Calculated properties

Task: estimate the DFT-r2SCAN result for a neutral Al antisite on the Ag site in AgAl2Cu2 [#127] (40-atom supercell, elemental reference states).
Answer: defect formation energy 0.44 eV